| Formula | Space group | Case | Functional | Remark | Activation energy for diffusion with a frozen-in vacancy concentration [eV] |
|---|---|---|---|---|---|
| AlCTa2 | P63/mmc | Hf diffusing by the vacancy mechanism, begun from Hf on an Al site and an Al vacancy, lowest pair configuration with Hf relocated to an Ta site | DFT-r2SCAN | this method missed its lab check | 1.27 |
| tantalum hemicarbide (Ta2C) | P-3m1 | Sc diffusing by the vacancy mechanism, substituting for Ta, as a complex with a vacant Ta site | RPBE on r2SCAN geometries | the same calculation in r2SCAN missed its lab check | 3.03 |
| diniobium nitride (Nb2N) | P-31m | Cd diffusing by the vacancy mechanism, substituting for Nb, as a complex with a vacant Nb site | optB86b-vdW on r2SCAN geometries | the same calculation in r2SCAN missed its lab check | 2.97 |
| rhodium aluminide (RhAl) | Pm-3m | Mn diffusing by the vacancy mechanism, substituting for Rh, as a complex with a vacant Rh site | optB86b-vdW on r2SCAN geometries | the same calculation in r2SCAN missed its lab check; an upper bound | 3.25 |